rev-vdW-DF2 gives cyclo[C(CHCH3)CHCHCHCH]* on Ir(111) a shortest bond from adsorbate C to surface Ir of 2.13 Å and a longest C-C bond length within the adsorbate of 1.52 Å.